Computed values

Formula; Symmetry; Theory; Remark; Result
cubic lanthanum (111)/fluorite calcium fluoride (111) stack, lattice match 2; -; r²SCAN+rVV10; this method failed a lab check: work of separation; work of separation (WoS) 0.623 J/m2
tetragonal zinc fluoride (100) contacted by cubic FeCo (110); -; r²SCAN+rVV10 with HSE06 band edges; this method failed a lab check: a barrier's change between two metals on one substrate; "electron Schottky barrier 1.14 eV; hole Schottky barrier 5.02 eV"
hexagonal gallium nitride (11-20) on top of fergusonite neodymium niobate (010); -; r²SCAN+rVV10 with HSE06 band edges; 4f levels left out; "ΔEv (GaN relative to NdNbO₄) 1.72 eV; ΔEc (GaN relative to NdNbO₄) -0.264 eV"
LaAl₀.₇₅Ga₀.₂₅O₃/Ba₀.₅Sr₀.₅TiO₃ heterojunction (substrate: SrTiO₃(001)); -; a dielectric-dependent hybrid+SOC; -; "ΔEv (LaAl₀.₇₅Ga₀.₂₅O₃ relative to Ba₀.₅Sr₀.₅TiO₃) -0.229 eV; computed band gap Eg of LaAl₀.₇₅Ga₀.₂₅O₃ 5.48 eV; computed band gap Eg of Ba₀.₅Sr₀.₅TiO₃ 3.30 eV"
zinc-blende zinc telluride (111)B on top of rhombohedral alumina (0001), lattice match 2; -; r²SCAN+rVV10 with HSE06 band edges; -; "ΔEv (ZnTe relative to Al₂O₃) 2.52 eV; ΔEc (ZnTe relative to Al₂O₃) -3.64 eV"
cubic LaCd (110)/monoclinic Bi₂In₄S₉ (001) stack; -; r²SCAN+rVV10; this method failed a lab check: work of separation; work of separation (WoS) 2.12 J/m2
cubic germanium (111)/trigonal praseodymium(III) oxide (01-11) stack, lattice match 2; -; r²SCAN+rVV10; -; "work of separation (WoS) 1.57 J/m2; smallest cross-interface atomic separation 1.86 angstrom; interface dipole (ID) 2.13 eV"
La on amorphous ZrO2; -; DFT-r2SCAN; "a learned potential made the glass; this method failed a lab check: effective work function on HfO₂"; eWF 3.57 eV
bcc molybdenum (110)/hexagonal titanium diboride (10-12) stack; -; r²SCAN+rVV10; -; "work of separation (WoS) 4.49 J/m2; smallest cross-interface atomic separation 2.14 angstrom; contact potential difference Φ(Mo) − Φ(TiB₂) -0.440 eV"
hexagonal sodium antimonide (10-10)/orthorhombic SrCaSn (100) stack; -; r²SCAN+rVV10; -; "work of separation (WoS) 0.780 J/m2; smallest cross-interface atomic separation 3.09 angstrom; interface dipole (ID) -0.303 eV"
AlO₆PtSb; P4₂nm, no. 102; DFT-r2SCAN; -; "shear modulus G 117 GPa; elastic modulus (E) 302 GPa"
cubic strontium chloride (110)/cubic magnesium stannide (110) stack, lattice match 4; -; r²SCAN+rVV10; -; "work of separation (WoS) 0.472 J/m2; smallest cross-interface atomic separation 2.52 angstrom; interface dipole (ID) -2.16 eV"